We ran r2SCAN on Mn5Co (Cmmm) and found that its largest atomic moment is 3.62 μB, its magnetisation is 0.00 T and its size of the spin polarisation at Fermi level is 0.00 %.
When YTe2 (P4/nmm) is calculated with r2SCAN, intrinsic part, bands filled at 300 K, the spin Hall conductivity in r2SCAN with the spin along its own flow is 72 ħ/e S/cm and the spin Hall conductivity in r2SCAN is -32 ħ/e S/cm.
We ran r2SCAN on Cd3Te2S (Imm2) (carriers: holes, per-atom: 0.1) and found that its superconducting temperature with 0.1 holes per atom in r2SCAN is 0.0 K, its superconducting temperature by anisotropic theory with 0.1 holes per atom in r2SCAN is 0.0 K, its electron-phonon coupling λ with 0.1 holes per atom in r2SCAN is 0.33 and its logarithmic mean energy of the phonons that couple with 0.1 holes per atom in r2SCAN is 5.4 meV.
When a (10-2) slab of Ge3SbTe6 (P21/m) is calculated with r2SCAN+rVV10 (remark: perhaps lowered by a distortion), the surface energy is 0.24 J/m2.
When ordered InSe0.75S0.25 (P63mc) is calculated with AMSET without the carriers' screening of phonons (r2SCAN's bands fitted to HSE06's, with spin-orbit coupling), the mobility of electrons at 600 K by AMSET is 175 cm²/(V s), the peak power factor with electrons at 600 K by AMSET is 4.6 μW/(cm K²), the Seebeck coefficient with 10¹⁹ electrons per cm³ at 600 K by AMSET is -156 μV/K, the peak figure of merit with electrons at 600 K for an assumed lattice is 0.24, the mobility of electrons at 600 K by AMSET along the second-best axis is 159 cm²/(V s) and the rate at which polar phonons scatter electrons in the pure crystal at 600 K is 58.5 per ps.
When LiCaZn (C2/m) is calculated with r2SCAN, the shear modulus is 11 GPa and the Young's modulus is 30 GPa.
We ran r2SCAN on Zr5CoSb3 (P63/mcm) and found that its volume is 20.7 Å³/atom.
When the (101) surface of Ba3Nb5O15 (P4/mbm) is calculated with r2SCAN, the work function is 2.88 eV.
As measured, FeSbS (P21/c) has a density of 6.72 g/cm³ (gudmundite, mineral, specific gravity). When arsenopyrite-type FeSbS is calculated with r2SCAN, the density is 7.05 g/cm³, the energy above competing phases is 119 meV/atom and the cohesive energy is 3.62 eV/atom.
When Ba4TiO6 (R-3c) is calculated with perturbation theory (r2SCAN), the electronic permittivity, as AMSET was given it is 4.3.
When As2S5 (P21/c) is calculated with evGW0 from r2SCAN, the least direct gap by evGW0 is 3.72 eV.
We ran r2SCAN on CaZn2O3 (Immm) and found that its volume is 11.5 Å³/atom.
When Cu3Nb7O19 (P63/m) is calculated with r2SCAN+rVV10, the volume is 11.6 Å³/atom.
When La4GeS3 (I4/mmm) is calculated with phonons alone in r2SCAN, at 300 K, the mean free path of electrons at 300 K in r2SCAN, with any correction for spin-orbit coupling is 8.8 nm and the phonon-limited resistivity at 300 K in r2SCAN, with any correction for spin-orbit coupling is 24.73 μΩ cm.
We ran r2SCAN+rVV10 on Cu2ZrTe3 (C2/m) and found that its energy of formation is -0.60 eV/atom.
When Sc2Ti2O7 (C2/m) is calculated with r2SCAN+rVV10, the net moment is 0.00 μB/atom.